First-principles data

formula	space group	theory	remark	net magnetic moment [μB/atom]
triclinic ZrBe₈Si₇As₄P₁₂	P1	DFT-HSE06	-	0.0
LaMoO4	I41/a	DFT-PBEsol	-	0.0
hexagonal La₂Sn₃O₉	P6₃/mmc	DFT-HSE06	-	0.0
triclinic Ag₄NiIr₃(SO₄)₈	P-1	r2SCANh	the magnetic order is undecided	0.0